[r²SCAN + T-matrix and Boltzmann transport] monoclinic ZrO₂, B on the Zr site, q = -1, B relaxed off-site to a vacancy–interstitial-like geometry, no electron–phonon scattering, defect density 1e20 cm⁻³ (remark: this method missed its lab check on dopants that give free carriers; the defect's scattering is probably a little low; the host's anharmonic force constants fit less well than usual): mode-averaged phonon-defect scattering rate at 1.5 THz with only the interatomic force constants (IFCs) perturbed = 9.0 ns⁻¹, mode-averaged phonon-defect scattering rate at 2 THz with only the interatomic force constants (IFCs) perturbed = 36 ns⁻¹, mode-averaged phonon-defect scattering rate at 3 THz with only the interatomic force constants (IFCs) perturbed = 150 ns⁻¹, mode-averaged phonon-defect scattering rate at 4 THz with only the interatomic force constants (IFCs) perturbed = 150 ns⁻¹, mode-averaged phonon-defect scattering rate at 6 THz with only the interatomic force constants (IFCs) perturbed = 170 ns⁻¹, mode-averaged phonon-defect scattering rate at 8 THz with only the interatomic force constants (IFCs) perturbed = 200 ns⁻¹
[r²SCAN + T-matrix and Boltzmann transport] cubic BAs, Ni on the B site, 1 × 10^20 defects per cm^3, each with charge -1 and 2 unpaired electrons, no phonon scattering by free carriers (remark: this method missed its lab check on dopants that give free carriers; leaves out scattering by the defect's spin or reorientation): mode-averaged phonon-defect scattering rate at 1.5 THz with only the interatomic force constants (IFCs) perturbed = 41 ns⁻¹, mode-averaged phonon-defect scattering rate at 2 THz with only the interatomic force constants (IFCs) perturbed = 580 ns⁻¹, mode-averaged phonon-defect scattering rate at 3 THz with only the interatomic force constants (IFCs) perturbed = 82 ns⁻¹, mode-averaged phonon-defect scattering rate at 4 THz with only the interatomic force constants (IFCs) perturbed = 63 ns⁻¹, mode-averaged phonon-defect scattering rate at 6 THz with only the interatomic force constants (IFCs) perturbed = 66 ns⁻¹, mode-averaged phonon-defect scattering rate at 8 THz with only the interatomic force constants (IFCs) perturbed = 56 ns⁻¹
[PBEsol (partly with r²SCAN force constants) + T-matrix and Boltzmann transport] MgO, Ni on the Mg site, q = +2, defect density 1×10²⁰ cm⁻³, without phonon-carrier scattering (remark: the same calculation in r2SCAN missed its lab check on dopants that give free carriers; the defect's scattering is probably a little low): mode-averaged phonon-defect scattering rate at 2 THz with only the interatomic force constants (IFCs) perturbed = 0.091 ns⁻¹, mode-averaged phonon-defect scattering rate at 3 THz with only the interatomic force constants (IFCs) perturbed = 0.42 ns⁻¹, mode-averaged phonon-defect scattering rate at 4 THz with only the interatomic force constants (IFCs) perturbed = 1.7 ns⁻¹, mode-averaged phonon-defect scattering rate at 6 THz with only the interatomic force constants (IFCs) perturbed = 28 ns⁻¹, mode-averaged phonon-defect scattering rate at 8 THz with only the interatomic force constants (IFCs) perturbed = 86 ns⁻¹, mode-averaged phonon-defect scattering rate at 12 THz with only the interatomic force constants (IFCs) perturbed = 150 ns⁻¹
[r²SCAN + T-matrix and Boltzmann transport] 4H-SiC (P6₃mc, No. 186), Fe interstitial defect, 4H structure, charge state -2, electron-phonon scattering not included, defect density 1e20 cm^-3 (remark: this method missed its lab check on dopants that give free carriers; the defect's scattering is probably a little low): mode-averaged phonon-defect scattering rate at 2 THz with only the interatomic force constants (IFCs) perturbed = 0.10 ns⁻¹, mode-averaged phonon-defect scattering rate at 3 THz with only the interatomic force constants (IFCs) perturbed = 0.51 ns⁻¹, mode-averaged phonon-defect scattering rate at 4 THz with only the interatomic force constants (IFCs) perturbed = 1.6 ns⁻¹, mode-averaged phonon-defect scattering rate at 6 THz with only the interatomic force constants (IFCs) perturbed = 7.6 ns⁻¹, mode-averaged phonon-defect scattering rate at 8 THz with only the interatomic force constants (IFCs) perturbed = 52 ns⁻¹, mode-averaged phonon-defect scattering rate at 12 THz with only the interatomic force constants (IFCs) perturbed = 77 ns⁻¹